| compound | symmetry | method | result |
|---|---|---|---|
| In3Cu2Sb2 | C2/m | HSE | formation energy from the elements 0.05 eV per atom |
| Ni2PtRh2Fe3 | Cm | r²SCAN | volume per atom 12.8 Å³/atom |